DFT (r2SCAN) gives an O vacancy (charge +1; the missing O was bonded to 3 In and 1 Zn; nearest metals In at 1.6 Å, In at 2.0 Å, In at 2.8 Å, Zn at 2.8 Å and Zn at 3.3 Å) in low-density amorphous structure of InGaZnO4 at 5.24 grams per cubic centimetre (remark: not checked against measurements; a learned potential made the glass; this form is never the stable one in HSE06) a standard deviation of the whole ESR pattern from In, Ga and H hyperfine splittings of 234.4 mT, a standard deviation of the whole ESR pattern from In, Ga and H hyperfine splittings (without the nucleus that adds most) of 139.9 mT and a participation ratio of the spin (as a share of a cell of about 170 atoms) of 0.054.